Calculated properties

[vdW-DF-C09] NbMo4SSe9, point defect Mo_Se^× (site 2 of 5) in a sheet, 30-atom supercell, referenced to the pure elements (remark: doubtful: it includes the strain energy of another functional's geometry): formation energy = 4.14 eV
[DFT-PBEsol] Ca2Pt4CuSi3 in P-4m2, neutral Cu-on-Pt antisite (site 3 of 3), 30-atom cell, from the pure elements: formation energy = 1.29 eV
[hybrid DFT (HSE06)] Hf2NbTi2C5 in R-3m, neutral Ti vacancy, 40-atom cell, from the pure elements (remark: doubtful: it includes the strain energy of another functional's geometry): formation energy = 9.12 eV
[MACE-MPA-0 (machine-learned potential)] Sc4InBiO in P2_1/m, point defect V_Sc^× (site 3 of 3), 28-atom supercell, referenced to the pure elements: formation energy = 1.03 eV
[r2SCAN+D3(BJ)] ScRuGa5 in P4/mmm, point defect O_i^×, 28-atom supercell, referenced to the pure elements: formation energy = -2.43 eV
[r2SCAN+SOC] Y4AlSe2 in P2_1/m, point defect V_Y^× (next to 2 Al and 2 Se), 28-atom supercell, referenced to the pure elements (remark: doubtful: it includes the strain energy of another functional's geometry): formation energy = 2.49 eV
[r2SCAN+rVV10] Ni6ZnAl8 in R-3, point defect Ni_Al^× (6-fold site), 60-atom supercell, referenced to the pure elements: formation energy = 1.89 eV
[PET-MAD-S 1.6 (machine-learned potential)] In6GaAs7 in I-4m2, point defect Li_i^×, 28-atom supercell, referenced to the pure elements: formation energy = -0.75 eV